Computed values

Crystal & Space group & System & Method & Remark & Result \\
\hline
β-Si$_3$N$_4$(0001) surface with 6.0 NH$_2$/nm² and 6.0 NH/nm² & - & reaction N-Zr(NMe2)3* + NH3 → N-Zr(NH2)(NMe2)2* + HNMe2 (co-reactant's ligand exchange; following N-H* + Zr(NMe2)4 → N-Zr(NMe2)3* + HNMe2; the grafted Zr is bonded to one NH and one NH2 of the surface), 1.50 nm² supercell & r2SCAN+rVV10 & not checked against measurements & adsorption energy before reaction (negative if bound) -0.70 eV; reaction energy (from the separated reactants to the separated products) 0.22 eV; reaction energy (from the separated reactants to the separated products, at the best site found) -0.03 eV; reaction energy (from the separated reactants to the adsorbed products, before desorption) -0.46 eV; desorption energy of the gaseous product 0.68 eV \\
VAl3 & I4/mmm & cleavage on the (001) plane, D022 structure, cut between atomic planes 2.06 Å apart, with Al outermost on one side and V and Al on the other & DFT-r2SCAN & r2SCAN probably overstates the clean faces' magnetism & rigid separation energy (at a rigid opening of 0.15 Å) 0.113 J/m²; rigid separation energy (at a rigid opening of 0.3 Å) 0.398 J/m²; rigid separation energy (at a rigid opening of 0.45 Å) 0.773 J/m²; rigid separation energy (at a rigid opening of 0.6 Å) 1.192 J/m²; rigid separation energy (at a rigid opening of 0.64 Å) 1.306 J/m²; rigid separation energy (at a rigid opening of 0.8 Å) 1.758 J/m² \\
gas-phase reaction [InMe2(NH2)]2 → 2 InMe2(NH2) & - & - & a collision-limit estimate on r2SCAN-D4//PBE0-D3(BJ) & not checked against measurements & log10 of an upper bound on the high-pressure rate constant in s⁻¹ (200 °C) -1.8; log10 of an upper bound on the high-pressure rate constant in s⁻¹ (300 °C) 2.2; log10 of an upper bound on the high-pressure rate constant in s⁻¹ (400 °C) 4.9 \\
fluorinated monoclinic HfO2(001), with 7.6 bridging F per nm² & - & recoil ejection of HfF from the surface, kick along the outward normal to the group HfF as a whole with ligands that it shared with its neighbours, which has 4 Hf-O, 1 Hf-F and 1 F-Hf bonds to the surface and whose Hf lies 1.13 Å below the highest atom, 1.06 nm² cell at 0 K & r2SCAN molecular dynamics & not checked against measurements & outward kinetic energy left to the HfF2O once it has escaped (estimated after a recoil of 17.55 eV) 3.53 eV; outward kinetic energy left to the HfF2O once it has escaped (estimated after a recoil of 29.25 eV) 14.42 eV \\
one He atom on free-standing monolayer h-BN with a four-atom hole (one N and its three neighbours) whose 6 rim atoms are replaced by O & - & - & rev-vdW-DF2 on r2SCAN+rVV10 geometries & r2SCAN+rVV10 missed its lab check on the few such cases measured & adsorption energy (in its physisorption well, negative if bound) -0.026 eV \\
one Sc atom on a free-standing pristine WSe$_2$ monolayer with the trigonal prismatic 1H structure & - & - & HSE06+rVV10 on r2SCAN+rVV10 geometries & not checked against measurements; assumes that the spin changes freely & barrier to pass through the sheet from where it lands 1.42 eV \\
InGaZnO$_4$ with an amorphous structure & - & O atom (bonded to 2 In, 1 Ga and 1 Zn; 3.27 Å from the defect) at an O vacancy holding one H (charge +1; as H on metal; the missing O was bonded to 1 Ga and 3 Zn; nearest metals Zn at 1.8 Å, Zn at 1.9 Å, Zn at 2.6 Å, Ga at 3.0 Å and In at 3.4 Å) & HSE06 on r2SCAN geometries & such values missed their lab check; a learned potential made the glass & quadrupole coupling C_Q of ¹⁷O 2.95 MHz \\
gas-phase dissociation Mo(O)EtCl⁺ → MoEtCl + O⁺ & - & - & ωB97M-V//ωB97X-D3(BJ) & not checked against measurements & dissociation energy at 0 K 12.43 eV \\
amorphous SiO2 with 4.1 OH per nm² & - & reaction OH* + Hthd → thd* + H2O (Hthd = 2,2,6,6-tetramethyl-3,5-heptanedione (enol)), 1.45 nm² cell, gas at 10 Pa & transition-state theory on optB88-vdW//r2SCAN+rVV10 & r2SCAN+rVV10 missed its lab check on sticking probabilities; one patch of a glass that a learned potential made; the slab has a lower form & Arrhenius activation energy of the reaction from the adsorbed state (250 °C) 1.19 eV; log10 of the rate constant of the reaction from the adsorbed state in s⁻¹ (250 °C) 0.5; log10 of the reverse rate constant in s⁻¹ (250 °C) 6.7; log10 of the reaction probability per collision (250 °C) -4.4 \\
removal of one chlorine atom from an isolated SiH$_3$Cl molecule to leave SiH$_3$ & - & - & PBE0-D3(BJ)//ωB97X-D3(BJ) & not checked against measurements & bond dissociation energy at 0 K 4.54 eV \\
Cl_O in amorphous In-Ga-Zn-O (In:Ga:Zn = 1:1:4) & - & averaged over sites & HSE06 (relaxed in HSE06) & a learned potential made the glass; not checked against measurements; the sites that gave a value needn't be typical & reaction energy of filling the O vacancy (negative if favourable) (from ½Cl2, charge 0 when empty and +1 when filled, Fermi level at the conduction band minimum) -1.76 eV; reaction energy of filling the O vacancy (negative if favourable) (from ½Cl2, charge +2 when empty and +1 when filled, Fermi level at the conduction band minimum) -2.22 eV \\
SnS-type GeSe monolayer & - & ε$_{biaxial}$ = -4%, nonpolar geometry using the polar state's lattice vectors & DFT-PBEsol & not checked against measurements & energy relative to the polar form 1.83 meV per 4-atom cell \\
the aqueous cleavage of the Si-Si bond of Si(SiH3)(OH)2-SiH3 (a cluster model of silicon) by NH3 & - & 3 further explicit waters, etchant at 1 mol/L, associative path & ωB97M-V/SMD//B3LYP-D4 & this method missed its lab check & electronic energy of the product complex relative to the separated reactants -133.3 kJ/mol \\
clean AlN(11$\bar{2}$0) surface & - & neutral In atom on Al's site, cell area 1.07 nm² & r2SCAN+rVV10 & this method missed its lab check & segregation energy from the fifth atomic layer to the top atomic layer (negative if favourable) -0.73 eV; segregation energy from the fifth atomic layer to the second atomic layer (negative if favourable) -0.04 eV; segregation energy from the fifth atomic layer to the third atomic layer (negative if favourable) -0.12 eV; segregation energy from the fifth atomic layer to the fourth atomic layer (negative if favourable) 0.03 eV \\
lutetium osmium silicide LuOs$_2$Si$_2$ & #139 & - & DFT-PBEsol & not checked against measurements & ballistic conductance per area (across the (001) plane) 0.723 ×10¹⁵ S/m²; ballistic conductance per area (across the (100) plane) 0.628 ×10¹⁵ S/m²; ballistic conductance per area (across the (110) plane) 0.608 ×10¹⁵ S/m²; ballistic conductance per area (across the (101) plane) 0.657 ×10¹⁵ S/m²; ballistic conductance per area (across the (111) plane) 0.619 ×10¹⁵ S/m²; ballistic conductance per area (mean over all planes) 0.673 ×10¹⁵ S/m² \\
an O vacancy in amorphous In-Ga-Zn oxide (In:Ga:Zn = 1:3:2) & - & 168-atom sample no. 2 & DFT-HSE06 & a learned potential made the glass; not checked against measurements; the RPA puts such levels lower in energy; corrected for the glass's own relaxation & transition level below conduction band (+2/0, between each charge's most stable site) -0.05 eV \\